First-principles data

Q: What does r2SCAN+rVV10 give for monoclinic Ba₄SbI₃ (#13)?
A: The states at the Fermi level per eV per atom of its element (Ba 5d) is 0.84, the states at the Fermi level per eV per atom of its element (Sb 5s) is 0.002, the states at the Fermi level per eV per atom of its element (Sb 5p) is 0.084 and the states at the Fermi level per eV per atom of its element (I 5p) is 0.041.

Task: estimate the r²SCAN result for orthorhombic intermetallic AgSn (#63).
Answer: states at the Fermi level per eV per atom of its element (Ag 4d) 0.056, states at the Fermi level per eV per atom of its element (Sn 5s) 0.091 and states at the Fermi level per eV per atom of its element (Sn 5p) 0.47

Task: estimate the r²SCAN result for monoclinic strontium scandium iridium oxide (Sr₂ScIrO₆) (#12).
Answer: states at the Fermi level per eV per atom of its element (Sr 4d) 0.044, states at the Fermi level per eV per atom of its element (Sc 3d) 0.081, states at the Fermi level per eV per atom of its element (Ir 5d) 1.56 and states at the Fermi level per eV per atom of its element (O 2p) 0.17

Task: estimate the r²SCAN result for La2Pt4Ge3Bi (P-4m2).
Answer: states at the Fermi level per eV per atom of its element (La 5d) 0.71, states at the Fermi level per eV per atom of its element (La 4f) 0.11, states at the Fermi level per eV per atom of its element (Pt 5d) 0.38, states at the Fermi level per eV per atom of its element (Ge 4s) 0.059, states at the Fermi level per eV per atom of its element (Ge 4p) 0.49 and states at the Fermi level per eV per atom of its element (Bi 6s) 0.074

Task: estimate the r²SCAN result for orthorhombic intermetallic Ca₂Ga₅Sn (#63).
Answer: states at the Fermi level per eV per atom of its element (Ca 3d) 0.27, states at the Fermi level per eV per atom of its element (Ga 4s) 0.064, states at the Fermi level per eV per atom of its element (Ga 4p) 0.23, states at the Fermi level per eV per atom of its element (Sn 5s) 0.047 and states at the Fermi level per eV per atom of its element (Sn 5p) 0.28

Task: estimate the r²SCAN result for tetragonal intermetallic PdAu₂Zn₃ (#123).
Answer: states at the Fermi level per eV per atom of its element (Pd 4d) 0.21, states at the Fermi level per eV per atom of its element (Au 5d) 0.062 and states at the Fermi level per eV per atom of its element (Zn 3d) 0.006

Task: estimate the r²SCAN result for monoclinic calcium copper silicide (Ca₃Cu₄Si₂) (#12).
Answer: states at the Fermi level per eV per atom of its element (Ca 3d) 0.29, states at the Fermi level per eV per atom of its element (Cu 3d) 0.093 and states at the Fermi level per eV per atom of its element (Si 3p) 0.47

Q: What does r²SCAN give for monoclinic strontium phosphide (SrP₃) (#12)?
A: The states at the Fermi level per eV per atom of its element (Sr 4d) is 0.002 and the states at the Fermi level per eV per atom of its element (P 3p) is 0.006.

Q: What does r²SCAN give for Ir2Ga13 (P-1)?
A: The states at the Fermi level per eV per atom of its element (Ir 5d) is 0.25, the states at the Fermi level per eV per atom of its element (Ga 4s) is 0.060 and the states at the Fermi level per eV per atom of its element (Ga 4p) is 0.15.

Task: estimate the r2SCAN+rVV10 result for tetragonal intermetallic Ba₂Bi₃ (#127).
Answer: states at the Fermi level per eV per atom of its element (Ba 5d) 0.32, states at the Fermi level per eV per atom of its element (Bi 6s) 0.055 and states at the Fermi level per eV per atom of its element (Bi 6p) 0.67

Task: estimate the r²SCAN result for Ti3Zn (Pm-3n).
Answer: states at the Fermi level per eV per atom of its element (Ti 3d) 1.10 and states at the Fermi level per eV per atom of its element (Zn 3d) 0.023

Task: estimate the r²SCAN result for Ca3Pd2Au2 (C2/m).
Answer: states at the Fermi level per eV per atom of its element (Ca 3d) 0.32, states at the Fermi level per eV per atom of its element (Pd 4d) 0.11 and states at the Fermi level per eV per atom of its element (Au 5d) 0.047